Calculated properties

rev-vdW-DF2 run on CHC(CF3)O adsorbate on Ir(211) finished: nearest-neighbour C_ads–Ir_surf distance = 2.10 Å, nearest-neighbour O_ads–Ir_surf distance = 2.11 Å, r(C–H) within the adsorbate = 1.10 Å, maximum C-C bond length within the adsorbate = 1.54 Å, r(C–O) within the adsorbate = 1.27 Å, longest C–F bond in the adsorbed species = 1.35 Å